Computed values

At the PBEsol+SOC level, a two-dimensional (2D) nanosheet of TiMo3Se4Te4 (remark: doubtful) shows an electron work function of 5.32 eV.
According to r²SCAN, a sheet of ReSeTe (remark: doubtful) has an electron work function of 3.57 eV.
At the LDA level, a two-dimensional (2D) nanosheet of GeSSe (both in-plane lattice constants changed by -3%) (remark: doubtful) shows an electron work function of 5.51 eV.
According to r2SCAN+rVV10, a sheet of MoSeTe (+4.5% biaxial strain in its plane) has an electron work function of 4.99 eV.
According to PBE, a sheet of VOBr (+4% uniaxial strain along a shortest lattice vector, other dimensions held) has an electron work function of 5.09 eV.
At the PBE level, a two-dimensional (2D) nanosheet of ordered VS1.5Se0.5 (remark: doubtful) shows an electron work function of 5.05 eV.
According to rVV10, a two-dimensional (2D) nanosheet of C (both in-plane lattice constants changed by +3%) (remark: doubtful) has an electron work function of 4.54 eV.
At the PBE level, a two-dimensional (2D) nanosheet of HfVTe4 shows an electron work function of 4.75 eV.